Computed values

## Mg4NiTl (space group I422)
HSE06 results
D(E) averaged from about 0.2 eV below to about 0.2 eV above E_F: 0.316 states/eV per atom

## cubic Ba2ZrTiS6 (space group Fm-3m, No. 225)
BLYP results
remark: without LO-TO splitting
ω_max(Γ): 412 cm^-1

## PbSi6C (space group P-42m)
GFN1-xTB (tight binding) results
wavenumber of the lowest-lying optical phonon at the Brillouin zone centre (negative if imaginary): -32.76 cm^-1

## tetragonal Pt2MgGa (space group P4/mmm, No. 123)
WC results
V/N: 15.2 Å³/atom

## tetragonal Zr2Si2TeSe (space group P4mm, No. 99)
PET-MAD-S 1.6 (machine-learned potential) results
remark: without LO-TO splitting
ω_max(Γ): 320 cm^-1

## monoclinic PdCu2 (space group C2/m, No. 12), under an applied pressure of 2 GPa
PET-OMat-S (machine-learned potential) results
V/N: 12.9 Å³/atom

## orthorhombic TaTiVSi6 (space group Fmm2, No. 42)
vdW-DF results
enthalpy of formation: -0.16 eV atom⁻¹

## In3Ga4P6As (space group R3m), +1.5% biaxial strain in the (0001) plane
PBEsol results
V/N: 23.2 Å³/atom